DFT results

PBE+D3(BJ) gives monoclinic PtSnS4 (space group P2/m) a mh* (harmonic average over directions) of 0.497 m_e, an arithmetic mean of the Voigt and Reuss shear moduli of 30.32 GPa, a Young's modulus (Voigt–Reuss–Hill average) of 74.39 GPa and a polycrystalline Poisson's ratio ν (Hill average) of 0.227.
DFT (LDA) predicts that the (110) monoclinic Ti2Hf surface (space group C2/m) (8.6 Å film) has a density of electronic states g(E) within roughly 0.2 eV on either side of the Fermi level of 1.403 states/eV per atom.
HSE06@PBE predicts that the (100) orthorhombic ordered In0.5Al0.5N surface (space group Pna21) (8.6 Å film) has a theoretical smallest valence-to-conduction band gap at the same k-point of 2.194 eV. In the lab, In0.5Al0.5N (alloy, wurtzite, P63mc) shows an optical gap of 2.56 eV (film, sputtered on sapphire, degenerate n-type 10^20-10^21 cm-3, Burstein-Moss shifted).
PBE0@PBE predicts that rhombohedral ordered Al0.5Ga0.5N (space group R-3m) has a theoretical maximum bandgap in the neighbourhood of the Fermi energy of 4.148 eV and a theoretical E_LUMO − E_HOMO of 4.148 eV.